First-principles data

We ran DFT (r2SCAN) on monoclinic Pb2Cs2Si4O11 [C2/m] and found that its energy of formation is -2.53 eV per atom. We ran r2SCAN+rVV10 on tetragonal InLi3Te2I2 [P4/mmm] and found that its net moment is 0.00 μB per atom.